First-principles data

Calculations on Cs₂GeTe₄ (space group Pnma) with GLLB-SC yield a calculated band gap in GLLB-SC of 1.08 eV.